DFT (r2SCAN) predicts that an In atom (bonded to 6 O at 2.11 to 2.23 Å) in low-density amorphous InGaZnO4 (5.53 g/cm³) (defect-free, quenched sample 3) (remark: such values missed their lab check, which had only other elements; a learned potential made the glass) has a ¹¹⁵In nuclear quadrupole coupling constant (C_Q) of 197 MHz and an EFG asymmetry parameter η of 0.51. r2SCAN on HSE06 geometries predicts that B at the Si position complexed with an interstitial H atom in α-quartz silica (No. 154) (charge -1, spin 1/2, about C1 symmetry) (remark: this charge is never the stable one) has a total net spin on boron atoms of 0.00 electrons, a total net spin on hydrogen atoms of 0.80 electrons, a total net spin on oxygen atoms of 0.20 electrons and a total net spin on silicon atoms of 0.00 electrons.